Computed values

gas-phase reaction W(OiPr)6 + NH3 → W(NH2)(OiPr)5 + iPrOH by PBE0-D3(BJ) (remark: not checked against measurements) → reaction enthalpy at 298 K 58.5 kJ/mol, ΔS of reaction at T = 298 K and p = 1 bar 61 J/(mol K)